DFT results

Formula & Case & Theory & Remark & Energy of mixing from ZrSnN2Cl2 and HfSnN2Cl2 as such sheets [meV/atom] \\
\hline
ordered Hf$_{0.5}$Zr$_{0.5}$SnN$_2$Cl$_2$ & 2D sheet & LAK & doubtful: it includes the strain energy of another functional's geometry & 0.092 \\